With r²SCAN+U, we obtain for Ni3BIO8 [R-3m] a mean atomic volume of 12 Å3/atom.
With r²SCAN, we obtain for NbFe2 [Fd-3m] a net magnetization of 1.5 μB per atom.